First-principles data

| compound | space group | case | method | remark | intrinsic resistivity at 300 K [uOhm cm] |
|---|---|---|---|---|---|
| tetragonal HfZn2Sb | I-4m2 | - | r²SCAN | - | 23.4 |
| tetragonal YZrIn | I4mm | - | r²SCAN | - | 44.8 |
| cubic AuLi | P213 | with the lattice vectors of AuZn | GGA-PBEsol | - | 21.2 |
| rhombohedral Sc2GeTe | R-3m | - | GGA-PBEsol | - | 19.6 |
| orthorhombic IrRh3 | Pmmm | - | r²SCAN | - | 6.2 |
| Mg3TiAg4 | P4/mmm | on the lattice of Mg3ScAg4 | r²SCAN | - | 22.0 |
| hexagonal NbTiGe | P-62m | - | GGA-PBEsol | doubtful | 117.7 |
| cubic Cu3In | Pm-3m | with the lattice vectors of Cu3Al | GGA-PBEsol | - | 3.2 |